Calculations on SrO$_{2}$ (001) [I4/mmm] covered by Zr$_{3}$GeO$_{8}$ (001) [I-42m] with r2SCAN+rVV10 with HSE06 band edges yield a valence band offset E$_{v}$(film) − E$_{v}$(substrate) of -1.76 eV and a conduction band offset E$_{c}$(film) − E$_{c}$(substrate) of -0.75 eV.
Calculations on Pb(001) on BAs(110) (zinc blende structure) with r2SCAN+rVV10 with HSE06 band edges yield a Schottky barrier to the conduction band of 1.56 eV.
Calculations on F-43m ZnSe(110) on F-43m ScAuSn(110) with r2SCAN+rVV10 yield an ideal work of separation (W$_{sep}$) of 1.13 J m-2, a shortest nearest-neighbor distance across the interface of 2.48 Å and an interface dipole (ID) of 0.19 eV.
Calculations on RuV on a-Al$_{2}$O$_{3}$ with r²SCAN (remark: a learned potential made the glass; this method failed a lab check: effective work function on HfO₂) yield an effective work function (EWF) of 4.182 eV.
Calculations on crystalline Sc on amorphous ZrO2 with 2 O/nm² between them with r²SCAN (remark: a learned potential made the glass; this method failed its lab check) yield an effective work function (EWF) of 3.319 eV.
With r2SCAN+rVV10, we obtain for Fddd TiSi2(001) on P63/mmc Ti2AlC(0001) an ideal work of separation (W$_{sep}$) of 4.28 J m-2, a shortest nearest-neighbor distance across the interface of 2.51 Å and a ΔΦ (film relative to the substrate) of -1.04 eV.
With r2SCAN+rVV10 with HSE06 band edges, we obtain for an AlB$_{2}$ (10-11) [P6/mmm] contact on HfO$_{2}$ (110) [Pca2$_{1}$] (remark: this method failed a lab check: a barrier's change between two metals on one substrate) a Schottky barrier to the conduction band of 1.54 eV and a Schottky barrier to the valence band of 4.50 eV.
With r2SCAN+rVV10, we obtain for the Y$_{2}$SiO$_{5}$ (11-1) [C2/c]/TeO$_{2}$ (100) [P4$_{1}$2$_{1}$2] interface an ideal work of separation (W$_{sep}$) of 1.02 J m-2, a shortest nearest-neighbor distance across the interface of 2.06 Å and an interface dipole (ID) of 0.14 eV.